DFT results

When MgZn4Te5 in P3m1 is calculated with HSE06 + SOC, the undoped electrical conductivity over relaxation time along the a axis at 900 K is 1.4e-05 ×10¹⁸ per Ω m s and the σc/τ (undoped, 900 K) is 5.3e-06 ×10¹⁸ per Ω m s.

We ran DFT-r2SCAN on KLiTiF₆ in P312, #149 and found that its single-axis rms displacement u_rms (K, 0 K) is 0.065 angstrom, its single-axis rms displacement u_rms (Li, 0 K) is 0.093 angstrom, its single-axis rms displacement u_rms (Ti, 0 K) is 0.047 angstrom and its single-axis rms displacement u_rms (F, 0 K) is 0.072 angstrom.

When Ba₃Fe₂InO₉ in P3̄m1, #164 is calculated with DFT-r2SCAN, the magnon stiffness constant D is 347 meV Å² and the exchange stiffness coefficient is 5.0 pJ/m.

When Rb₆OBr₃ in R3̄c, #167 is calculated with r²SCAN+rVV10, the theoretical VBM–CBM gap is 0.59 eV.

We ran r²SCAN + SOC on PaHfMoO₆ in P3̄1c, #163 and found that its magneto-crystalline anisotropy energy density K_MCA is 0.76 MJ/m³ and its magnetocrystalline anisotropy energy is 0.56 meV per magnetic atom.

When CaIn₅ in Immm, #71 is calculated with DFT-r2SCAN, the E_above_hull is 35 meV atom⁻¹.

When the 197Au nuclear gamma resonance (NGR) spectrum of RbAu₄In₂ in I4/mcm, #140 is calculated with DFT-r2SCAN, the Au Mössbauer ΔEQ is -2.42 mm/s, the electric field gradient (EFG) Vzz at gold nuclei is -20.0 ×10²¹ V/m² and the Au-site field-gradient asymmetry parameter is 0.95.

When W on the Sc site (WSc) in ScWN₃ in P2₁/m, #11 is calculated with r²SCAN with HSE06 band edges, the Ec − ε(+1/-1) is 0.30 eV.

When the 197Au nuclear gamma resonance (NGR) spectrum of Sc₃Pd₂Au₃ in P6̄2m, #189 is calculated with DFT-r2SCAN, the Au Mössbauer ΔEQ is 3.37 mm/s, the electric field gradient (EFG) Vzz at gold nuclei is 31.8 ×10²¹ V/m² and the Au-site field-gradient asymmetry parameter is 0.05.

When Al at the Sc position (AlSc) in cubic Sc₂O₃ in Ia3̄, #206 (under growth conditions most conducive to the defect, on the 8a site at (0, 0, 0)) is calculated with r²SCAN with HSE06 band edges, the formation energy E_f of the defect with charge +2 for a Fermi level at the top of the valence band is -0.07 eV, the formation energy E_f of the defect with charge +1 for a Fermi level at the top of the valence band is -0.02 eV and the formation energy E_f of the defect with charge 0 for a Fermi level at the top of the valence band is 0.65 eV.

When Sr₄RhNbO₈ in Cmmm, #65 is calculated with r²SCAN + SOC, the Seebeck tensor component Sbb at 900 K without doping is 1261 μV/K and the Sc (undoped, 900 K) is -858 μV/K.

We ran DFT-r2SCAN on CaPdIrO₆ in P3̄1c, #163 and found that its electric field gradient (EFG) Vzz at iridium nuclei is 9.29 ×10²¹ V/m² and its Ir-site field-gradient asymmetry parameter is 0.00.